DFT results

orthorhombic magnesium orthovanadate [#64], [001] axis strained uniaxially by +3.6% by r²SCAN (remark: without LO-TO splitting) => highest phonon wavenumber at q = 0 (without LO–TO splitting) 923 1/cm